MS0 predicts that Pb2ZnS2Se (space group Cmc21) (remark: doubtful: it includes the strain energy of another functional's geometry) has an energy of formation of -0.5 eV per atom.

r²SCAN predicts that ZrIrGa5 (space group P4/mmm) has an energy of formation of -0.5 eV per atom.

RPA@r2SCAN predicts that NbZnNO (space group P4/nmm) has an energy of formation of -0.7 eV per atom.

r²SCAN gives Ru3Co2Al5 (space group R-3m) (remark: doubtful: it includes the strain energy of another functional's geometry) an energy of formation of -0.7 eV per atom.

PET-OMAD-S (machine-learned potential) gives InAl3BN5 (space group R3m) an energy of formation of -0.9 eV per atom.

LDA predicts that Nb5Ir4Pd (space group P4/mmm) (remark: doubtful: it includes the strain energy of another functional's geometry) has an energy of formation of -0.5 eV per atom.

r²SCAN predicts that Rh4Cu2In2BC (space group I4/mmm) has an energy of formation of -0.2 eV per atom.

r²SCAN gives ScCo2Al5 (space group I4/mmm) (remark: doubtful: it includes the strain energy of another functional's geometry) an energy of formation of -0.5 eV per atom.